According to r2SCAN molecular dynamics, one impact of a neutral 25 eV Ar atom on chlorinated monoclinic HfO2(-111), with 2.3 terminal Cl and 6.9 bridging Cl per nm² (incident along the normal, aimed at a point 0.1 Å from the middle of the widest gap between the top atoms, on a line that passes 0.14 Å from O 0.6 Å below the top and 1.89 Å from Hf 0.1 Å below the top, slab at 0 K, depths below the host's highest atom, negative above it) (remark: the total energy wasn't well conserved; one trajectory, not a mean) has a kinetic energy of the substrate at t = 39.9 fs of 3.87 eV, a kinetic energy of the substrate at t = 41.8 fs of 5.37 eV, a kinetic energy of the substrate at t = 86.1 fs of 11.13 eV, a kinetic energy of the substrate at t = 158.7 fs of 7.45 eV, a kinetic energy of the substrate at t = 221.7 fs of 8.81 eV and a kinetic energy of the substrate at t = 263.7 fs of 8.95 eV.